I1 Na1 O6 Pb2 (P21/c), Se_O (site 1 of 3), 1 in every 24 substituted
functional: DFT (LDA)
remark: doubtful: it includes the strain energy of another functional's geometry
ΔE_sub: 3.60 eV

wurtzite-stannite Cu2HgSiS4, As_Si, 1 in every 4 substituted
functional: MACE-MPA-0 (machine-learned potential)
ΔE_sub: 2.13 eV

Pt3 V1 (Pm-3m), Ti_V, 1 in every 8 substituted
functional: DFT-PBEsol
ΔE_sub: -1.59 eV

O6 Sr1 Ta3 (R3m), W_Ta, 1 in every 15 substituted
functional: PET-MAD-S 1.6 (machine-learned potential)
ΔE_sub: 2.16 eV

Ca6 O1 Sn2 (Fm-3m), Mn_Sn, 1 in every 8 substituted
functional: DFT (LDA)
remark: doubtful: it includes the strain energy of another functional's geometry
ΔE_sub: 4.58 eV

C2 Nb2 Ti1 W1 (Pm), N_C (next to 5 Nb and 1 Ti), 1 in every 8 substituted
functional: DFT-HSE06
remark: doubtful: it includes the strain energy of another functional's geometry
ΔE_sub: -1.44 eV

ScZnRhO4 (Imma), Pb substituting for Rh, 1 in 4
functional: DFT-HSE06
remark: doubtful: it includes the strain energy of another functional's geometry
ΔE_sub: 2.02 eV

MoPt6Ni5 (Cmmm), Cu substituting for Pt (next to 2 Mo, 6 Ni and 4 Pt), 1 in 18
functional: DFT-PBEsol
ΔE_sub: 0.32 eV

beryllium diphosphide (BeP2) (C2/c), Mg_P (site 2 of 5), 1 in every 32 substituted
functional: DFT-HSE06
remark: doubtful: it includes the strain energy of another functional's geometry
ΔE_sub: 2.83 eV

Cu2 O3 Sr1 (Pmmn), As_O (6-fold site), 1 in every 24 substituted
functional: DFT-r2SCAN
ΔE_sub: 5.90 eV

Al1 Co1 Cu1 Ta1 (F-43m), Mn_Co, 1 in every 8 substituted
functional: AM05
remark: doubtful: it includes the strain energy of another functional's geometry
ΔE_sub: 0.82 eV

Pd7Sn (Fm-3m), Al substituting for Sn, 1 in 4
functional: revTPSS
remark: doubtful: it includes the strain energy of another functional's geometry
ΔE_sub: -0.13 eV

Cd3ZnS4 (P-4m2), Hg substituting for Cd (site 2 of 2), 1 in 12
functional: DFT-r2SCAN
ΔE_sub: 1.22 eV

Zr6In2N (Fm-3m), O substituting for N, 1 in 4
functional: r²SCAN+D3(BJ)-ATM
ΔE_sub: -1.97 eV

Cs2 Pb1 S4 Zn2 (C2/m), Sb_S (3-fold site), 1 in every 12 substituted
functional: MACE-MPA-0 (machine-learned potential)
ΔE_sub: 2.00 eV

Pt1 S5 Sn3 Te3 (Cm), Bi_Sn (site 1 of 3), 1 in every 6 substituted
functional: rMS-RPBEl
remark: doubtful: it includes the strain energy of another functional's geometry
ΔE_sub: 0.77 eV